tetragonal CuSr2LiN2 (space group P4_2/mnm, #136) / r2SCAN / Sr quadrupolar coupling constant C_Q (absolute value): 64.7 MHz / highest ν_NQR(Sr): 10.8 MHz / electric field gradient V_zz at Cu: -11.8 ×10²¹ V/m² / quadrupole asymmetry parameter for copper: 0.01 / Cu quadrupolar coupling constant C_Q (absolute value): 62.8 MHz / highest ν_NQR(Cu): 31.4 MHz
monoclinic InNbTi (space group C2/m, #12) / r2SCAN / Nb quadrupolar coupling constant C_Q (absolute value): 68.9 MHz / highest ν_NQR(Nb): 11.5 MHz / electric field gradient V_zz at In: -12.8 ×10²¹ V/m² / quadrupole asymmetry parameter for indium: 0.08 / In quadrupolar coupling constant C_Q (absolute value): 239 MHz / highest ν_NQR(In): 39.8 MHz